Simulation summary

We ran DFT-r2SCAN on the (11-22) surface plane of AlAuSr [P-6m2] and found that its WF is 3.2 eV. When the (201) surface plane of HgCaF4 [P4/mmm] is calculated with r2SCAN+rVV10, the surface energy is 0.7 J m⁻². We ran DFT-r2SCAN on MnCr2C2 [Pnma] and found that its bulk modulus K is 223 GPa. When the (101) surface plane of LuK3H6 [P2_1/c] is calculated with HSE06, as a correction to r2SCAN (remark: about 1.2 eV more on a face of like energy), the IP (HSE06, most stable facet) is 4.93 eV and the EA (HSE06) is 0.69 eV. We ran r2SCAN+rVV10 on the (010) surface plane of Ag15CuPt8 [Cm] and found that its surface energy is 1.4 J m⁻². When Ti6Sc2Co2Sr15O35 [P1] is calculated with DFT-r2SCAN, the E_f is -3.1 eV per atom. When the (10-10) surface plane of Sn3Au2PtNa3 [P-62m] is calculated with DFT-r2SCAN, the WF is 3.1 eV. We ran HSE06, as a correction to r2SCAN+rVV10 on the (001) surface plane of GaZnBa2AsO3 [P4/nmm] and found that its HSE06 ionisation potential (IP) is 2.03 eV and its HSE06 electron affinity of the most stable surface is 1.26 eV. We ran DFT-r2SCAN on TaYCaSrO6 [P-1] and found that its calculated density is 6.02 g/cm^3, its signed distance to the hull of all other phases (positive above) is 11 meV atom⁻¹ and its crystal binding energy relative to isolated atoms is 6.76 eV per atom. We ran r2SCAN+rVV10 on Pd2Ge [Pnma] and found that its E_f is -0.5 eV per atom. When D019 trititanium aluminide is calculated with DFT-r2SCAN, the E_f is -0.3 eV per atom. When it is measured, the formation enthalpy is -101.2 kJ/mol (from fcc Al and alpha-Ti). When Al3CuPN5 [C222_1] is calculated with r2SCAN+rVV10, the net magnetization is 0.0 μB/atom.